First-principles data

When AgCo$_{7}$ (space group P-6m2) (uniaxially strained by -1.2% along [11-20]) is calculated with DFT (PBEsol), the magnetic moment per atom is 1.4 μ_B/atom.
We ran r2SCAN meta-GGA on BeMnS2 (space group I-42d) (at 1.5 GPa) and found that its magnetic moment per atom is 0.0 μ_B/atom.
When NiGe (nickel germanide) (space group I4/mmm) is calculated with HSE06 hybrid DFT (remark: doubtful: it includes the strain energy of another functional's geometry), the total energy with respect to the P213 structure is -18.66 meV per atom.
We ran DD-PBE0 on NiAs-type barium oxide (space group P6$_{3}$/mmc) (-1% isotropic strain within the (10-10) plane) and found that its calculated energy gap is 4.3 eV. In the lab, unstrained BaO (rocksalt, Fm-3m) shows a band gap of 4.0 eV.
When Ga$_{3}$CuBa (space group I4mm) is calculated with r²SCAN+rVV10, the density of electronic states g(E) within roughly 0.2 eV on either side of the Fermi level is 0.390 states/eV per atom.
When Ni$_{3}$Mo (space group Pm-3n) is calculated with DFT (PBEsol), the formation energy from the elements is -0.1 eV atom⁻¹.
When TaNb2Mo3 (space group I4/mmm) is calculated with optB88-vdW, the density of electronic states g(E) within roughly 0.4 eV on either side of the Fermi level is 0.692 states/eV per atom.
We ran HSE06 hybrid DFT on RbYbSe2 (space group R-3m) (on the lattice of RbEuSe2) (remark: 4f levels left out) and found that its calculated energy gap is 3.1 eV.
We ran MACE-MPA-0+D3(BJ) (machine-learned potential) on Cs4Ag2AsSb (space group Amm2) and found that its formation energy from the elements is -0.4 eV atom⁻¹.
We ran r2SCAN meta-GGA on CuZrMg (space group P4/nmm) and found that its volume per atom is 19 Å³/atom.
When Ga$_{6}$PdBa (space group P4/mmm) (-1% isotropic strain within the (001) plane) is calculated with r2SCAN meta-GGA, the volume per atom is 20 Å³/atom.
We ran HSE03 on ZnPbSbF (space group P4/nmm) and found that its calculated energy gap is 0.0 eV.